Simulation summary

Formula & Symmetry & Theory & Volume per atom [Å3/atom] \\
\hline
monoclinic ScRu$_5$Si$_4$ & #12 & r²SCAN & 13 \\
monoclinic LiFe$_3$CoSi$_5$ & #8 & r²SCAN & 10 \\
K1 Rb1 Se3 Ti1 & Cmcm & r2SCAN+rVV10 & 34 \\
Pr6Fe13Pd & I4/mcm & r²SCAN & 19 \\